crystal	space group	system	functional	remark	result
LaYScGaC	Pmmm	+1.6% biaxial strain in the (001) plane	PBEsol	-	volume 22.5 Å³ per atom
zinc-blende ZnSe	F-43m	started as R3m	r2SCAN	-	total energy with respect to the NaCl-type structure -318.6 meV atom⁻¹
tetragonal Ti5Al3	I4/mcm, #140	-	PET-OMat-S (machine-learned potential)	without LO-TO splitting	ω_max(Γ) 488 cm-1
B5PAs3Sb	R3m	+2% biaxial strain in the (10-10) plane	PBEsol	-	volume 14.5 Å³ per atom